Computed values

Formula	Space group	Theory	Result
LiMg$_2$Ag	Fm$\bar{3}$m	MACE-MPA-0 (machine-learned potential)	Hill shear modulus 23.48 GPa; Hill Young's modulus E$_H$ 59.12 GPa; second-order elastic constant C$_{11}$ 55.83 GPa; second-order elastic constant C$_{12}$ 33.35 GPa; second-order elastic constant C$_{44}$ 38.27 GPa; ν$_H$ 0.259
YGa$_2$N$_3$	P$\bar{3}$m1	MACE-MPA-0 (machine-learned potential)	Hill shear modulus 39.38 GPa; Hill Young's modulus E$_H$ 109.4 GPa; second-order elastic constant C$_{11}$ 256.6 GPa; second-order elastic constant C$_{12}$ 119.1 GPa; second-order elastic constant C$_{13}$ 92.30 GPa; second-order elastic constant C$_{33}$ 368.0 GPa